SiC (F-43m), recoiling C atom, bonded to 4 Si, 184-atom cell at 0 K, kicked along [0.32 -0.48 1], 26° from pointing at a bonded neighbour, on a line that passes 0.8 Å from the Si atom 1.7 Å ahead, one trajectory after a recoil of 39.1 eV
functional: DFT (r2SCAN)
remark: not checked against measurements
potential energy over the perfect crystal's (at the trajectory's highest frame): 29.20 eV

Si₃N₄, Si recoil, β-Si₃N₄ crystal structure, CN = 4 (N), 182-atom box at 0 K, [-0.9 -0.1 1 -0.09] recoil, 56° from a direct hit on a bonded neighbour, N atom 3.0 Å downrange at a lateral offset of 1.3 Å, single run with E_PKA = 81 eV
functional: RPBE on r2SCAN geometries
remark: not checked against measurements
potential energy over the perfect crystal's (at the trajectory's highest frame): 53.18 eV

MgO (Fm-3m, cubic), Mg recoil, primary knock-on atom with 6 bonds to O, given 97.2 eV of kinetic energy along [-0.1 0.11 -1], 8° from head-on with a bonded neighbor, aimed 0.3 Å wide of the O atom 2.1 Å ahead, one 184-atom simulation at 0 K
functional: r2SCAN molecular dynamics
potential energy over the perfect crystal's (at 384.77 fs): 30.47 eV

Si (Fd-3m), recoiling Si atom, bonded to 4 Si, 144-atom cell at 0 K, kicked along [-1 0.03 0.54], 40° from pointing at a bonded neighbour, on a line that passes 1.1 Å from the Si atom 3.7 Å ahead, one trajectory after a recoil of 24.8 eV
functional: DFT (r2SCAN)
remark: not checked against measurements
potential energy over the perfect crystal's (at the trajectory's highest frame): 20.45 eV

SiGe (F-43m, cubic), Si recoil, one simulation of a primary knock-on atom with 4 bonds to germanium, 0 K cell of 144 atoms, launched with 18.8 eV roughly 3° off [100] and 53° from head-on toward a bonded neighbor, launch line passing 1.8 Å from the germanium atom 4.2 Å ahead
functional: r2SCAN molecular dynamics
potential energy over the perfect crystal's (at 3.99 fs): 1.25 eV
potential energy over the perfect crystal's (at 5.01 fs): 1.88 eV
potential energy over the perfect crystal's (at 8.22 fs): 4.10 eV
potential energy over the perfect crystal's (at 11.67 fs): 5.97 eV
potential energy over the perfect crystal's (at 16.65 fs): 6.68 eV
potential energy over the perfect crystal's (at 24.25 fs): 6.09 eV